Calculated properties

[r2SCAN+rVV10] orthorhombic ThSnSe₃ (Cmcm): modulus of rigidity (G) = 27 GPa, modulus of elasticity = 70 GPa
[r²SCAN] trigonal Y₂WO₆ (P321): modulus of rigidity (G) = 31.8 GPa, modulus of elasticity = 86.4 GPa
[r²SCAN] tetragonal MgS (P4/m): modulus of rigidity (G) = 49 GPa, modulus of elasticity = 120 GPa
[r²SCAN] Ba3Ca4H12Cl2 (P-6): modulus of rigidity (G) = 24 GPa, modulus of elasticity = 60 GPa
[r2SCAN+rVV10] Ba2LaO3 (Immm): modulus of rigidity (G) = 46 GPa, modulus of elasticity = 119 GPa
[r²SCAN] NaV2O5 (Pmmn): modulus of rigidity (G) = 39 GPa, modulus of elasticity = 95 GPa
[r²SCAN] InGaTe2 (R3m): modulus of rigidity (G) = 11 GPa, modulus of elasticity = 27 GPa
[r2SCAN+rVV10] Mn(SCN)2 (C2/m): modulus of rigidity (G) = 11 GPa, modulus of elasticity = 29 GPa